* K2TlScBr6 (space group Fm-3m, cubic), at 4 GPa: PBE directional harmonic mean hole mass ⟨1/m_h*⟩⁻¹ 0.441 m0